{"compound": "W3FeS4", "space_group": "P-1", "method": "GGA-PBEsol", "density of states within about 0.4 eV of the Fermi level [states/eV per atom]": 0.496, "spin polarisation near the Fermi level [%]": -15.97, "largest spin moment on one atom [μB]": 2.776}
{"compound": "Cu2ZnGeTe2Se2", "space_group": "Fmm2, No. 42", "method": "r²SCAN", "density of states within about 0.4 eV of the Fermi level [states/eV per atom]": 0.138, "energy of mixing from Cu2ZnGeTe4 and Cu2ZnGeSe4 in the I-42m structure [meV/atom]": 22.82}
{"compound": "Hf3ZrS5Se3", "space_group": "P3m1, No. 156", "system": "neutral sulfur-on-selenium antisite defect (S_Se) (site 3 of 3), 36-atom host supercell, chemical potentials taken from the elemental phases", "method": "r2SCAN+D3(BJ)-ATM", "remark": "doubtful: it includes the strain energy of another functional's geometry", "defect formation energy [eV]": -0.50}
{"compound": "Nb3In", "space_group": "Pm-3n", "system": "Ta substituting for In, 1 in 8", "method": "GGA-PBEsol", "substitution energy [eV]": -0.59}
{"compound": "MgCd5S2Se4", "space_group": "Cm, No. 8", "method": "HSE", "density [g/cm³]": 4.899, "mean distance to the nearest neighbour [Å]": 2.580, "lattice constant a [Å]": 22.23, "lattice constant b [Å]": 4.259, "lattice constant c [Å]": 6.922, "β of the conventional cell [°]": 90.13}
{"compound": "barium zirconium oxide (Ba2Zr6O13)", "space_group": "C2/m, No. 12", "system": "neutral lithium interstitial (Li_i), 42-atom host supercell, chemical potentials taken from the elemental phases", "method": "SOGGA", "remark": "doubtful: it includes the strain energy of another functional's geometry", "defect formation energy [eV]": 0.33}
{"compound": "barium indium telluride (Ba2InTe4)", "space_group": "P2_1/m, No. 11", "system": "lanthanum substitutional on barium (La_Ba) (11-fold site), 1 out of 8", "method": "r2SCAN+SOC", "remark": "doubtful: it includes the strain energy of another functional's geometry", "substitution energy [eV]": 0.27}
{"compound": "Ca-Pd-Ag compound Ca3Pd2Ag7", "space_group": "C2/m, No. 12", "system": "neutral missing palladium atom (V_Pd), 36-atom host supercell", "method": "GGA-PBEsol", "density of states within about 0.4 eV of the Fermi level [states/eV per atom]": 0.408}